First-principles data

At the r²SCAN level, MgZr2In5 (space group Pbam) shows a mean Bader basin volume V_Bader of Mg of 6.8 Å³, a mean Bader basin volume V_Bader of Zr of 18.6 Å³ and a mean Bader basin volume V_Bader of In of 26.1 Å³.